Calculations on Bi2O3 (P-421c) (element: O, temperature: 1200, vacancies: 2) with PET-MAD, by classical dynamics (remark: from simulated cells that differ widely) yield a log₁₀ of the oxygen self-diffusion coefficient (or its upper limit) from molecular dynamics with a universal machine-learning potential at 1200 K with 2% of O sites vacant of -5.38 cm²/s, a log₁₀ of the MD-simulated 1200 K O ionic conductivity σ (O vacancy fraction 2%, universal MLIP, may be an upper limit) of 0.04 S/cm and an O diffusion activation energy E<sub>a</sub> (2% of O sites vacant, MD with a universal MLIP) of 1.30 eV.

With PET-MAD, by classical dynamics, we obtain for anatase titanium(IV) oxide (I4<sub>1</sub>/amd, No. 141) (element: O, temperature: 1200, vacancies: 2) a log₁₀ of the oxygen self-diffusion coefficient (or its upper limit) from molecular dynamics with a universal machine-learning potential at 1200 K with 2% of O sites vacant of -6.62 cm²/s, a log₁₀ of the MD-simulated 1200 K O ionic conductivity σ (O vacancy fraction 2%, universal MLIP, may be an upper limit) of -0.42 S/cm and an O diffusion activation energy E<sub>a</sub> (2% of O sites vacant, MD with a universal MLIP) of 0.11 eV.

Calculations on Ba<sub>7</sub>Nb<sub>4</sub>O<sub>24</sub>RbSc<sub>4</sub> (P-43m, No. 215) (element: O, temperature: 1200, vacancies: 2) with PET-MAD, by classical dynamics yield a log₁₀ of the oxygen self-diffusion coefficient (or its upper limit) from molecular dynamics with a universal machine-learning potential at 1200 K with 2% of O sites vacant of -7.51 cm²/s and an O diffusion activation energy E<sub>a</sub> (2% of O sites vacant, MD with a universal MLIP) of 0.69 eV.